DFT results

[PBE] Cu₄InAu₃Sn₄ (P4mm), (001) plane strained biaxially by +1.6%, remaining dimensions unchanged: DOS near EF (about ±0.4 eV) = 0.342 states/eV per atom, ⟨σ∥⟩ (tension positive) = 2.353 GPa
[PBE] InCuO (C2/m): DOS near EF (about ±0.4 eV) = 0.197 states/eV per atom
[LDA] ordered Sn₁.₅Ge₀.₅C (P3m1): DOS near EF (about ±0.4 eV) = 0.207 states/eV per atom
[LDA] Ti2Mo2SeTe7 (P3m1), on the lattice of W2Mo2SeTe7: DOS near EF (about ±0.4 eV) = 0.559 states/eV per atom
[PBE] Hf₅Zr₂N₇ (C2/m), (010) in-plane biaxial strain of +1%: DOS near EF (about ±0.4 eV) = 0.312 states/eV per atom, total energy per atom referenced to zero strain = 3.530 meV atom⁻¹, ⟨σ∥⟩ (tension positive) = 4.949 GPa
[rVV10] Al2NCl (P3m1) (remark: doubtful): DOS near EF (about ±0.4 eV) = 0.104 states/eV per atom
[rev-vdW-DF2] PbGe₅C₂ (P3m1), pressurized to 1.5 GPa: DOS near EF (about ±0.4 eV) = 0.200 states/eV per atom
[optB86b-vdW] Sn₄Si₄C₅Ge₃ (Pm): DOS near EF (about ±0.4 eV) = 0.143 states/eV per atom
[PBE] Ir2Co3AgAl6 (P-3m1): DOS near EF (about ±0.4 eV) = 0.447 states/eV per atom
[PBEsol] Sr₃CuFe₂O₆ (P4/mmm), (001) in-plane biaxial strain of -1.6%: DOS near EF (about ±0.4 eV) = 0.426 states/eV per atom, spin polarisation near the Fermi level = -56.39 %, largest single-site spin moment (m_max) = 2.246 Bohr magnetons, ⟨σ∥⟩ (tension positive) = -4.054 GPa
[LDA] ordered TaW₀.₅Mo₀.₅Se₄ (P3m1): DOS near EF (about ±0.4 eV) = 0.358 states/eV per atom
[PW91] ordered Ta₀.₅Nb₀.₅B (Cc): DOS near EF (about ±0.4 eV) = 0.220 states/eV per atom